First-principles data

## La3Ru2Sn3 (C2/m)
PET-OMat-S (machine-learned potential) results
formation enthalpy: -0.61 eV/atom

## LiMgPdSn-type CoCrFeGe
DFT-PBEsol results
formation enthalpy: -0.12 eV/atom

## BaSrAl4Te4Se4 (C222)
DFT (LDA) results
remark: doubtful: it includes the strain energy of another functional's geometry
formation enthalpy: -1.07 eV/atom

## C26H20N2O4Te4 (C2/c)
r²SCAN+D3(BJ) results
formation enthalpy: -0.08 eV/atom

## AlCuRuZr (F-43m)
DFT (LDA) results
formation enthalpy: -0.44 eV/atom

## Hg2InRbTe4 (I222)
DFT (r2SCAN) results
formation enthalpy: -0.54 eV/atom

## ordered CrTa0.5Nb0.5C2 (R3m), R3m order with 30% unlike pairs
DFT-PBEsol results
formation enthalpy: -0.23 eV/atom

## CdCs2O4Ti (I-4)
DFT (LDA) results
formation enthalpy: -2.33 eV/atom

## Al3La2Ni4Zn (P-4m2)
MACE-MPA-0 (machine-learned potential) results
formation enthalpy: -0.48 eV/atom

## Li4NiPtSe4 (Cm)
DFT-PBEsol results
formation enthalpy: -0.80 eV/atom

## SrMgPd2Hg (I-4m2)
DFT (LDA) results
formation enthalpy: -0.55 eV/atom

## AuCuNi2Sn4 (P-3m1)
DFT (LDA) results
remark: doubtful: it includes the strain energy of another functional's geometry
formation enthalpy: -0.25 eV/atom